Compound & Symmetry & Theory & Result \\
\hline
orthorhombic ScHfNi$_2$Al$_4$ & Amm2, orthorhombic & DFT (r2SCAN) & elastic constant C$_{11}$ 195 GPa; elastic constant C$_{12}$ 114 GPa; elastic constant C$_{13}$ 73.3 GPa; elastic constant C$_{22}$ 242 GPa; elastic constant C$_{23}$ 56.9 GPa; elastic constant C$_{33}$ 250 GPa \\
C10H8Cl4N2Zn & P-1 & r²SCAN+rVV10 & V/N 13 Å^3/atom \\